First-principles data

Calculations on RuNi7Ge4 (space group P-3m1) with r2SCAN+rVV10 yield a N(E) within ~0.4 eV of EF of 0.558 states/eV per atom.
Calculations on AgMnTiS4 (space group Imma) with MACE-MPA-0 (machine-learned potential) yield a volume of 19.8 A^3/atom.
With PBEsol, we obtain for wurtz-stannite CZSiS (+1.5% axial strain in the [010] direction) a hole eff. mass (directional harmonic avg.) of 0.664 mₑ, an E_strain of 1.147 meV per atom and a σ_uniaxial (tensile > 0) of 1.459 GPa.
With LC-ωPBE, we obtain for C9H5N (space group P-1) (biaxially strained by +1.5% in the (001) plane) a theoretical VBM–CBM gap of 9.09 eV.
Calculations on Eu3SnZnTe5 (space group R3m) (2 GPa) with PBEsol yield a unit cell dimension a of 4.331 angstrom, a length of lattice vector c of 53.90 angstrom, a volumetric mass density of 7.273 g/cm3, a ⟨dNN⟩ of 3.052 angstrom, a shortest Eu nearest-neighbour distance of 3.119 angstrom and a maximum first-shell bond length around europium of 3.162 angstrom.
With PBEsol, we obtain for Fe3AlGe2 (space group P6/mmm) (remark: doubtful) a magnetocrystalline anisotropy energy (positive for an easy axis) of 0.083 meV per atom.
Calculations on Mg4TiSnO8 (space group P-1) (biaxially strained by -1% in the (001) plane) with r2SCAN (remark: doubtful) yield a hole eff. mass (directional harmonic avg.) of 2.128 mₑ.
Calculations on PtCu3 (space group P4/nmm) (-2.4% biaxial strain in the (001) plane) with r2SCAN yield a unit cell dimension a of 2.658 angstrom, a length of lattice vector c of 14.09 angstrom, a volumetric mass density of 12.87 g/cm3, a ⟨dNN⟩ of 2.536 angstrom, a shortest Pt nearest-neighbour distance of 2.637 angstrom and a maximum first-shell bond length around platinum of 2.834 angstrom.
With WC, we obtain for FeRhCu2 (space group P4/mmm) a N(E) within ~0.2 eV of EF of 0.800 states/eV per atom, a mean Fermi speed of 2.983 10⁵ m/s, an electron spin polarization in an energy window around EF of -43.70 % and a highest spin moment of any atom of 3.000 μB.
Calculations on C3H5N9 (space group P-1) with rVV10 (remark: doubtful) yield a hole eff. mass (directional harmonic avg.) of 5.435 mₑ.
Calculations on ZrNi3Ge2Si2 (space group Pm) with AM05 (remark: doubtful: it includes the strain energy of another functional's geometry) yield a formation energy of -0.45 eV/atom.
Calculations on FePTe (space group P21/c) with PBEsol yield a θD from elastic constants of 513.1 K.
Calculations on KAg2BiCl6 (space group R-3) with r2SCAN yield a volume of 30.7 A^3/atom.
Calculations on Fe3Co2PdNi6 (space group Pm) with PET-OMat-S (machine-learned potential) yield a formation energy of -0.02 eV/atom.
Calculations on K2GeBr6 (space group I4/m) with r2SCAN yield a formation energy of -1.34 eV/atom.
Calculations on C15 uranium dialuminide (+3% strain along the [001] axis, no transverse cell relaxation) with PBEsol yield a N(E) within ~0.2 eV of EF of 1.843 states/eV per atom, an electron spin polarization in an energy window around EF of 41.15 %, a highest spin moment of any atom of 2.071 μB, an E_strain of 9.996 meV per atom and a σ_uniaxial (tensile > 0) of 5.527 GPa.
Calculations on CuZnAlSe3 (space group Cm) with LDA (remark: doubtful: it includes the strain energy of another functional's geometry) yield a formation energy of -0.60 eV/atom.
With SevenNet-l3i5+D3(BJ) (machine-learned potential), we obtain for Ca6SO2Br6 (space group P-31m) a Voigt–Reuss–Hill shear modulus of 10.07 GPa, an E_Hill of 25.98 GPa, a C11 of 61.25 GPa, a C12 of 27.91 GPa, a C13 of 6.67 GPa and a C33 of 19.39 GPa.
With HSE03, we obtain for Tl4SSe (space group C2/m) (biaxially strained by -1.6% in the (010) plane) a theoretical VBM–CBM gap of 0.00 eV.
With PBEsol, we obtain for ZnSe (space group R3m) a hole eff. mass (directional harmonic avg.) of 0.254 mₑ. Experimentally, ZnSe (zincblende, F-43m) has a hole mass of 0.6 m_e.
Calculations on ZnBi2PbO6 (space group R3) with MACE-MPA-0 (machine-learned potential) (remark: without LO-TO splitting) yield a highest phonon wavenumber at q = 0 (without LO–TO splitting) of 558 cm^-1.
With PBEsol, we obtain for Hf2Co6B (space group Fm-3m) a formation energy of -0.48 eV/atom.
With HSE06+D3(BJ), we obtain for C10H8ClP3 (space group P-1) a formation energy of 0.11 eV/atom.
Calculations on ZrCrSb (space group Pnma) (+1.6% uniaxial strain along [010]) with r2SCAN yield a net magnetic moment μ of 0.00 Bohr magnetons per atom.